Computed values

1. RuAl(110) (clean surface), Cl atom (in Cl4Mo; bonded to Mo, and to Ru of the surface; one of 2 alike) of reacted MoCl5 (split into Cl4Mo (on Al and Ru) and Cl (on Al and Ru)), adsorbed at a surface density of 1.00 × 10¹⁴ per cm²: r2SCAN+rVV10 (remark: other products may be lower) bond length Cl-Mo 2.44 Å, bond length Cl-Ru (to the surface) 2.57 Å, height above the adsorbate-free surface's top heavy atom 2.5 Å
2. α-cristobalite SiO2(101) surface with 4.9 single silanol groups per nm², Cl atom (in Cl3HMoS; bonded to Mo; one of 3 alike) of the adsorbed product of the step O-MoCl4* + H2S → O-MoCl3(SH)* + HCl (earlier: MoCl5 binds at O-H and loses Cl as HCl), adsorbed at a surface density of 0.61 × 10¹⁴ per cm²: r2SCAN+rVV10 (remark: the product may have lower forms) bond length Cl-Mo 2.29 Å, height above the adsorbate-free surface's top heavy atom 1.2 Å
3. (111)-oriented TiN with O on every N site of the next growth layer and H attached to one of every three such O atoms, Cl atom (bonded to Mo; one of 2 alike) of intact adsorbed MoOCl4, adsorbed at a surface density of 1.08 × 10¹⁴ per cm²: r2SCAN+rVV10 (remark: an idealized termination; a bond of the surface opens) bond length Cl-Mo 2.29 Å, height above the adsorbate-free surface's top heavy atom 4.1 Å